First-principles data

As$_2$Ga$_2$In$_2$PSb (Pm, #6), with the lattice vectors of In$_2$Al$_2$PSbAs$_2$ by PET-OMat-S (machine-learned potential) (remark: without LO-TO splitting) => maximum zone-center phonon frequency (no LO-TO splitting) 299 cm^-1
CaSbSr (I4/mmm, #139), at 8 GPa by MACE-MPA-0+D3(BJ) (machine-learned potential) (remark: without LO-TO splitting) => maximum zone-center phonon frequency (no LO-TO splitting) 257 cm^-1
C$_4$Ta$_2$TiW (Cmmm, #65) by PBEsol+DMFT => largest persistent d-electron local moment in the paramagnet 0.056 μB, max. instantaneous d moment 1.506 μB, ratio of the quasiparticle effective mass to the band mass 1.019
CdSe$_2$Zn (Cm, #8) by sX-LDA => V/N 25.2 Å³/atom
BaCl$_6$RbSb (P312, #149) by LDA (remark: doubtful: it relaxed to a cell whose proportions differ from the given one's by over 8%) => elastic tensor component C$_{13}$ 14.58 GPa, elastic tensor component C$_{33}$ 16.08 GPa, elastic tensor component C$_{44}$ 4.57 GPa, isotropic Poisson ratio (VRH) 0.389, longitudinal sound velocity v$_l$ (polycrystalline) 2.810 km/s, transverse sound velocity v$_t$ of the polycrystalline aggregate 1.198 km/s
Si$_4$Ta$_4$Ti$_3$Zr (I4mm, #107) by r²SCAN+SOC => theoretical bandgap energy 0.00 eV
InAl4SbAs4 (R3m), -1% biaxial strain in the (11-20) plane by PBEsol => V/N 24.7 Å³/atom
B4 MgSe by HSE06 => V/N 26.4 Å³/atom